DFT results

orthorhombic Bi2SiO5 in No. 36, Mg on the Si site | the study of a defect (r2SCAN, against HSE06's band edges, with one trapped carrier's self-interaction removed) | defect formation energy at mid-gap under the most favorable growth conditions: 0.42 eV
columbite-type SnO2, Al at an interstitial site | the study of a defect (r2SCAN, against HSE06's band edges) | defect formation energy at mid-gap under the most favorable growth conditions: -2.25 eV | ΔEf of the interstitial (EF at mid-gap, μ of the pure element): -6.36 eV
Bi3 O6 Sc1 in No. 148, Mg at an interstitial site | the study of a defect (r2SCAN, against HSE06's band edges) | defect formation energy at mid-gap under the most favorable growth conditions: 1.69 eV | ΔEf of the interstitial (EF at mid-gap, μ of the pure element): -2.12 eV
Cd1 Cu2 Ge1 S2 Se2 in No. 5, Cu antisite on the Cd site | the study of a defect (r2SCAN, against HSE06's band edges) | defect formation energy at mid-gap under the most favorable growth conditions: 0.19 eV
Hf1 O4 Zn2 in No. 12, Cl at an interstitial site | the study of a defect (r2SCAN, against HSE06's band edges) | defect formation energy at mid-gap under the most favorable growth conditions: 2.48 eV | ΔEf of the interstitial (EF at mid-gap, μ of the pure element): 1.28 eV
HfO2 in Pca21, interstitial Pd | the study of a defect (r2SCAN, against HSE06's band edges) | defect formation energy at mid-gap under the most favorable growth conditions: 5.48 eV | ΔEf of the interstitial (EF at mid-gap, μ of the pure element): 5.48 eV
ordered In1.5Al0.5O3 in No. 148, H at an interstitial site | the study of a defect (r2SCAN, against HSE06's band edges) | defect formation energy at mid-gap under the most favorable growth conditions: 0.08 eV
alpha-BiTaO4, Zn at an interstitial site | the study of a defect (r2SCAN, against HSE06's band edges) | defect formation energy at mid-gap under the most favorable growth conditions: 0.66 eV | ΔEf of the interstitial (EF at mid-gap, μ of the pure element): -0.20 eV
As2Te2Se in R-3m, interstitial N | the study of a defect (r2SCAN+rVV10, against HSE06's band edges) | defect formation energy at mid-gap under the most favorable growth conditions: 2.96 eV | ΔEf of the interstitial (EF at mid-gap, μ of the pure element): 1.93 eV
ZB GaAs, Pd on the Ga site | the study of a defect (r2SCAN, against HSE06's band edges, with one trapped carrier's self-interaction removed) | defect formation energy at mid-gap under the most favorable growth conditions: 1.70 eV
Sr2Al6O11 in Pnnm, interstitial Cu | the study of a defect (r2SCAN, against HSE06's band edges) | defect formation energy at mid-gap under the most favorable growth conditions: 1.89 eV | formation energy of interstitial Cu at mid-gap, referenced to elemental Cu: 1.89 eV
Ag2 Hg1 S3 Se1 Si1 in No. 8, Al on the Si site | the study of a defect (r2SCAN, against HSE06's band edges) | defect formation energy at mid-gap under the most favorable growth conditions: 0.40 eV
sinoite (Si2ON2), As at an interstitial site | the study of a defect (r2SCAN, against HSE06's band edges) | defect formation energy at mid-gap under the most favorable growth conditions: 5.52 eV | ΔEf of the interstitial (EF at mid-gap, μ of the pure element): 5.52 eV
In1 Rb3 Sb2 in No. 72, H at an interstitial site | the study of a defect (r2SCAN+rVV10, against HSE06's band edges) | defect formation energy at mid-gap under the most favorable growth conditions: 1.19 eV
ordered ZnTe0.75Se0.25 in No. 215, P on the Te site | the study of a defect (r2SCAN+rVV10, against HSE06's band edges) | defect formation energy at mid-gap under the most favorable growth conditions: 0.04 eV
ordered Sb2Se0.75S2.25 in No. 2, Na at an interstitial site | the study of a defect (r2SCAN+rVV10, against HSE06's band edges) | defect formation energy at mid-gap under the most favorable growth conditions: 0.86 eV | ΔEf of the interstitial (EF at mid-gap, μ of the pure element): -1.32 eV